{"compound": "Cl on S's site with added H near the interface of amorphous HfO2 on monolayer MoS2", "system": "1.3 Å into the monolayer MoS2 from interface 1", "method": "r²SCAN+rVV10", "remark": "one site in one model; this method missed its lab check", "r(O-H) at charge +2 [Å]": 0.973, "ω_e of the O-H stretch, charge state +2 [cm^-1]": 3510, "anharmonically corrected O-H stretching frequency, q = +2 [cm^-1]": 3247, "harmonic ν̃(O–D) for defect charge +2 [cm^-1]": 2555, "anharmonic O-deuterium stretching vibrational frequency in the +2 charge state [cm^-1]": 2416}